According to HSE06, CsLuMgTe3 [Cmcm] has a theoretical direct band gap of 2.57 eV and a theoretical band gap with SOC of 2.18 eV. According to r²SCANh, La8Ag7AuO16 (lanthanum silver gold oxide) [P-1] has a formation energy of -2.39 eV/atom. At the r²SCAN level, the (001) surface plane of LiZrSb (lithium zirconium antimonide) [P4/nmm] shows a surface energy γ of 0.26 J/m2. According to r²SCAN+rVV10, Ba15VP48 (barium vanadium phosphide) [P1] has a formation energy of -0.78 eV/atom. At the r²SCAN level, the (111) surface plane of Nb2C (niobium carbide) [Pnma] shows a surface energy γ of 2.91 J/m2. According to HSE06, Ag8Cu8Hg8Ge7MoS32 [I-4] has a theoretical bandgap of 0.66 eV. At the PBEsol level, the (041) surface plane of Ru5Si3 (ruthenium silicide) [Pbam] shows a work function Φ of 4.92 eV. At the r²SCAN+rVV10 level, Ca2Pt2Si [C2/c] shows a calculated density of 8.12 g/cm³, an E_compound − E_competing phases of -21 meV/atom, an E_coh per atom of 5.36 eV/atom and a density of states at the Fermi level of 0.43 per eV per atom.